DFT results

Cd₅ZnSe₃Te₃ (P3m1) | Stillinger-Weber (force field) | wavenumber of the lowest-lying optical phonon at the Brillouin zone centre (negative if imaginary) 29.73 1/cm
MoCoIrGe (F-43m) | PET-OMat-S (machine-learned potential) | wavenumber of the lowest-lying optical phonon at the Brillouin zone centre (negative if imaginary) 148.9 1/cm
orthorhombic SiSe₂, (001)-plane biaxial strain: +1.5% | r2SCAN+D3(BJ) | wavenumber of the lowest-lying optical phonon at the Brillouin zone centre (negative if imaginary) 46.60 1/cm
Ba₂CrNbO₆ (Fm-3m) | PBEsol (remark: not the ground state) | wavenumber of the lowest-lying optical phonon at the Brillouin zone centre (negative if imaginary) 127.8 1/cm
Pd₃Au₂Al (Cmmm) | PET-OMat-S (machine-learned potential) | wavenumber of the lowest-lying optical phonon at the Brillouin zone centre (negative if imaginary) 50.81 1/cm
CdSiF6 (R-3) | WC | wavenumber of the lowest-lying optical phonon at the Brillouin zone centre (negative if imaginary) 123.4 1/cm
PdLi₆ (R-3m) | PET-OMat-S (machine-learned potential) | wavenumber of the lowest-lying optical phonon at the Brillouin zone centre (negative if imaginary) 116.2 1/cm
Zr₄ZnCdC (P-1) | MACE-MPA-0 (machine-learned potential) | wavenumber of the lowest-lying optical phonon at the Brillouin zone centre (negative if imaginary) 45.24 1/cm
Ni5Bi3In4 (P3m1) | PET-OMat-S (machine-learned potential) | wavenumber of the lowest-lying optical phonon at the Brillouin zone centre (negative if imaginary) 25.46 1/cm
Mo₄N₃ (I4/mmm) | SevenNet-0 (machine-learned potential) | wavenumber of the lowest-lying optical phonon at the Brillouin zone centre (negative if imaginary) -142.5 1/cm
TaRuFeIn (F-43m) | HISS | wavenumber of the lowest-lying optical phonon at the Brillouin zone centre (negative if imaginary) 166.3 1/cm
CsZnP (P-6m2) | PET-MAD-S 1.6 (machine-learned potential) | wavenumber of the lowest-lying optical phonon at the Brillouin zone centre (negative if imaginary) 70.76 1/cm
Ti3Ga3Al2 (Pmmm) | HSE06 | wavenumber of the lowest-lying optical phonon at the Brillouin zone centre (negative if imaginary) 117.7 1/cm
Ru₄Co₃ (I4/mmm) | PET-OMat-S (machine-learned potential) | wavenumber of the lowest-lying optical phonon at the Brillouin zone centre (negative if imaginary) 90.89 1/cm
Cd7S2Se2Te3 (R3m) | Stillinger-Weber (force field) | wavenumber of the lowest-lying optical phonon at the Brillouin zone centre (negative if imaginary) 26.20 1/cm
Co₄Ni₃Pd (P2/m) | MACE-MPA-0 (machine-learned potential) | wavenumber of the lowest-lying optical phonon at the Brillouin zone centre (negative if imaginary) 89.72 1/cm
V₅CrFe₄ (P4/mmm) | rVV10 | wavenumber of the lowest-lying optical phonon at the Brillouin zone centre (negative if imaginary) 71.99 1/cm
LaYAl2O6 (R32) | SevenNet-l3i5 (machine-learned potential) | wavenumber of the lowest-lying optical phonon at the Brillouin zone centre (negative if imaginary) -85.42 1/cm
Cs₂CdSnTeSe₃ (Cm) | MACE-MPA-0 (machine-learned potential) | wavenumber of the lowest-lying optical phonon at the Brillouin zone centre (negative if imaginary) 20.91 1/cm
GaAl₃P₃Bi (R3m) | PBEsol | wavenumber of the lowest-lying optical phonon at the Brillouin zone centre (negative if imaginary) 70.75 1/cm
Cs₂LiRhF₆ (Fm-3m) | PBEsol | wavenumber of the lowest-lying optical phonon at the Brillouin zone centre (negative if imaginary) -75.84 1/cm
Ba₂AgMg₄Al₃ (P-4m2) | HSEsol | wavenumber of the lowest-lying optical phonon at the Brillouin zone centre (negative if imaginary) -52.92 1/cm
ordered Sn₁.₅Ge₁.₅Pb (R3m) | PET-MAD-S 1.6 (machine-learned potential) | wavenumber of the lowest-lying optical phonon at the Brillouin zone centre (negative if imaginary) 26.50 1/cm
GeBi2Sb2Se7 (P-3m1) | rVV10 | wavenumber of the lowest-lying optical phonon at the Brillouin zone centre (negative if imaginary) -33.33 1/cm